First-principles data

| crystal | symmetry | system | method | remark | result |
|---|---|---|---|---|---|
| RbAu₃Si | R3m, no. 160 | +1.5% equibiaxial strain in (11-20) | rSCAN | doubtful: the gap is so narrow that the bands may be crossed or inverted | theoretical smallest direct gap 0.304 eV |
| In2NAs | P-4m2 | - | r2SCAN | - | theoretical band gap 0.0 eV |